crystal  space group  functional  result  observed
BaSr7Mn2Ti6O24  Amm2, No. 38  r²SCAN+U  conduction-band effective mass 0.58 mₑ  -
PtZnIn  F-43m, No. 216  r²SCAN  DOS at E_F with SOC 0.39 per eV per atom  -
scheelite-type ErCrO4  -  r²SCAN+U  effective mass of holes in the a–b plane 3.7 mₑ; c-axis hole mass m_h,c 34 mₑ  -
La4FeSb2S10  Pbcm, No. 57  HSE  theoretical energy band gap 2.03 eV  La4FeSb2S10 (phase not stated): optical gap 1.0 eV